Calculated properties

Formula & Case & Functional & Remark & Classical barrier for hole capture at charge state -2 (configuration-coordinate diagram) [eV] \\
\hline
baddeleyite-type HfO₂ & Fᵢ–Hᵢ center, net spin 1 μB at charge -1 and 0 μB at charge -2, in a metastable form at charge -1 & r²SCAN & one charge is never the lowest (negative U); the pair isn't bound at some charges; the host also self-traps holes; from an extrapolated curve; such barriers missed their lab check, and real ones can be far lower & 0.11 \\